DFT results

Q: What does DFT (LDA) give for the (10-10) face of Ca6NiSb2 in P-62m, hexagonal (7.1-Å-thick slab)?
A: The electronic density of states near the Fermi level (within about 0.2 eV) is 0.595 states/eV per atom.

Q: What does TM give for a (001) surface slab of Al5Se8 (≈10 Å thick, Se → Te substitution at the outermost Se sites) (remark: doubtful)?
A: The electronic density of states near the Fermi level (within about 0.2 eV) is 0.246 states/eV per atom.

Q: What does DFT (r2SCAN) give for the (100) face of Y2ScAu in Imm2, orthorhombic (5.4-Å-thick slab)?
A: The electronic density of states near the Fermi level (within about 0.2 eV) is 1.190 states/eV per atom.

Q: What does DFT (LDA) give for TaV4Mo5 in P4/mmm?
A: The electronic density of states near the Fermi level (within about 0.2 eV) is 0.772 states/eV per atom.

Q: What does DFT (PBEsol) give for the (001) face of ZrB12 in Fm-3m, cubic (7.4-Å-thick slab)?
A: The electronic density of states near the Fermi level (within about 0.2 eV) is 0.231 states/eV per atom.

Q: What does DFT (PBEsol) give for the (001) face of Ni4CuSe8 in F-43m, cubic (9.9-Å-thick slab)?
A: The electronic density of states near the Fermi level (within about 0.2 eV) is 0.557 states/eV per atom.

Task: estimate the HSE12s result for the (101) surface of Au2Sn in I4/mmm (13.6 Å film).
Answer: electronic density of states near the Fermi level (within about 0.2 eV) 0.300 states/eV per atom

Task: estimate the hybrid DFT (HSE06) result for the (10-10) face of Mg4Rh2PtAu in R-3m, rhombohedral (6.4-Å-thick slab).
Answer: electronic density of states near the Fermi level (within about 0.2 eV) 0.297 states/eV per atom